Q: What does r2SCAN give for tetragonal YIr2Al2 [P4/nmm]?
A: The 400–700 nm absorption cross section per volume of a sphere in water in the small-particle limit is 13 μm²/μm³ and the 700–1350 nm absorption cross section per volume of a sphere in water in the small-particle limit is 5.7 μm²/μm³.